{"compound": "monoclinic Sn5STe4", "space_group": "C2/m", "method": "r2SCAN meta-GGA", "remark": "without LO-TO splitting", "ω_max(Γ) [1/cm]": 145}
{"compound": "tetragonal BaBe2P2", "space_group": "I4/mmm", "method": "MACE-MPA-0 (machine-learned potential)", "remark": "without LO-TO splitting", "ω_max(Γ) [1/cm]": 565}